{"compound": "thermal ALD of Ru on Ru(0001) from Ru3(CO)12, then O2, then CH3OH", "system": "doses: 10 Pa for 2 s then 100 Pa for 10 s then 100 Pa for 10 s, with 5 s purges", "method": "a mean-field microkinetic model on r2SCAN+rVV10//rev-vdW-DF2 (worse than guessing on published processes)", "remark": "this model missed its lab check; the model has no sink for the precursor's carbon, so any that stays limits growth", "lowest temperature of the ALD window (scanned from 50 to 400 °C) [°C]": 75}